Computed values

crystal  case  functional  remark  result
clean Ru(0001) surface  reaction Ru(EtCp)(dmpd) → C14H19Ru* + H* (by C-H scission; Ru(EtCp)(dmpd) = (2,4-dimethylpentadienyl)(ethylcyclopentadienyl)ruthenium) at a full inhibitor layer of pyridine (bound by pyridine → pyridine*; 2.5 per nm²), less one molecule per cell,, 1.57 nm² slab cell, gas phase at 10 Pa  transition-state theory on r²SCAN+rVV10  not checked against measurements; an unconfirmed saddle; assumes that the H is carried off; with estimated vibrations  log10 of the net rate per site in s⁻¹ at 150 °C, ignoring competing reactions 4.2; log10 of the net rate per site in s⁻¹ at 250 °C, ignoring competing reactions 4.1; log10 of the net rate per site in s⁻¹ at 350 °C, ignoring competing reactions 4.1
amorphous SiO2 with 4.1 OH per nm²  reaction O-H* + MoO2Cl2 → O-MoO2Cl* + HCl at a full inhibitor layer of butyltrihydroxysilane (bound by Si(nBu)(OH)3 + H* → SiC4H11O2* + H2O; 2.8 per nm²), 1.45 nm² cell, gas at 10 Pa  transition-state theory on optB88-vdW//r²SCAN+rVV10  not checked against measurements; an unconfirmed saddle; one patch of a glass that a learned potential made; the separated products may be too high; the slab has a lower form; with estimated vibrations  log10 of the net rate per site in s⁻¹ at 250 °C, ignoring competing reactions -3.6; log10 of the net rate per site in s⁻¹ at 400 °C, ignoring competing reactions -3.0; log10 of the net rate per site in s⁻¹ at 550 °C, ignoring competing reactions -2.6
clean Pt(111) surface  reaction MoO2Cl2 → MoO2Cl* + Cl* at a full inhibitor layer of acetylacetone (enol) (bound by Hacac → C5H7O2* + ½ H2; 2.4 per nm²), less one molecule per cell,, 1.67 nm² slab cell, gas phase at 10 Pa  transition-state theory on rev-vdW-DF2//r²SCAN+rVV10  not checked against measurements; the product can fall back, so it assumes a further step that takes 1 s; with estimated vibrations  log10 of the net rate per site in s⁻¹ at 250 °C, ignoring competing reactions -0.3; log10 of the net rate per site in s⁻¹ at 400 °C, ignoring competing reactions -2.6; log10 of the net rate per site in s⁻¹ at 550 °C, ignoring competing reactions -4.5
pristine TiN(100)  reaction MoCl5 → MoCl4* + Cl* at a full inhibitor layer of butylphosphonic acid (bound by BuPO3H2 → PC4H10O3* + ½ H2; 5.6 per nm²), less one molecule per cell,, 1.78 nm² slab cell, gas phase at 10 Pa  transition-state theory on rev-vdW-DF2//r²SCAN+rVV10  not checked against measurements; a product has no bond to the surface, and might desorb; an unconfirmed saddle; each molecule is taken to wait as the bound ion; the adsorbed precursor is ionized, so this holds only at about one per cell; the product can fall back, so it assumes a further step that takes 1 s; with estimated vibrations  log10 of the net rate per site in s⁻¹ at 250 °C, ignoring competing reactions -2.4; log10 of the net rate per site in s⁻¹ at 400 °C, ignoring competing reactions -5.2; log10 of the net rate per site in s⁻¹ at 550 °C, ignoring competing reactions -6.9